Computed values

[MACE-MPA-0+D3(BJ) (machine-learned potential)] rhombohedral In3GaSe2S2 [No. 160]: min. optical phonon freq. at Γ (imag. as negative) = 23.82 1/cm
[PET-OMat-S (machine-learned potential)] orthorhombic NiSi (nickel monosilicide) [No. 59]: min. optical phonon freq. at Γ (imag. as negative) = 183.8 1/cm
[LDA] tetragonal AgIn [No. 123], under biaxial strain of +1.2% in the (001) plane: min. optical phonon freq. at Γ (imag. as negative) = 80.36 1/cm
[PBE+D3(BJ)] rhombohedral Mg2AsI [No. 160]: min. optical phonon freq. at Γ (imag. as negative) = 40.49 1/cm
[SevenNet-0 (machine-learned potential)] hexagonal HfWN2 [No. 187]: min. optical phonon freq. at Γ (imag. as negative) = 56.18 1/cm
[PET-OMat-S (machine-learned potential)] tetragonal Ta3Si5 [No. 123]: min. optical phonon freq. at Γ (imag. as negative) = -64.41 1/cm
[rSCAN] cubic Ca3CTe [No. 221]: min. optical phonon freq. at Γ (imag. as negative) = 71.40 1/cm
[PBE] HfNbN2 [P4/mmm]: min. optical phonon freq. at Γ (imag. as negative) = 99.60 1/cm
[PBEsol] ScCu2InO4 [P-3m1]: min. optical phonon freq. at Γ (imag. as negative) = 44.58 1/cm
[SevenNet-l3i5 (machine-learned potential)] tetragonal Al2Cu [No. 139], 12 GPa (remark: doubtful: it relaxed to a cell whose proportions differ from the given one's by over 8%): min. optical phonon freq. at Γ (imag. as negative) = 194.3 1/cm
[PBEsol] tetragonal Sc2InAlN4 [No. 123]: min. optical phonon freq. at Γ (imag. as negative) = -59.68 1/cm
[PBEsol] tetragonal HfSiS [No. 129]: min. optical phonon freq. at Γ (imag. as negative) = 103.3 1/cm
[PBE] trigonal SnSi4C5 [No. 156], under biaxial strain of +0.5% in the (11-20) plane: min. optical phonon freq. at Γ (imag. as negative) = 102.0 1/cm
[PBE] cubic Sc3AlGe [No. 221]: min. optical phonon freq. at Γ (imag. as negative) = -34.43 1/cm
[PET-OMAD-S (machine-learned potential)] trigonal Ti2HfCN2 [No. 156]: min. optical phonon freq. at Γ (imag. as negative) = 144.5 1/cm
[r2SCAN+D3(BJ)] trigonal GeC (germanium carbide) [No. 156], under biaxial strain of -4.5% in the (0001) plane: min. optical phonon freq. at Γ (imag. as negative) = 59.37 1/cm, orientationally averaged electronic relative permittivity εr,∞ = 7.218, zero-frequency electronic refractive index (directional average) = 2.687, ne − no = 0.167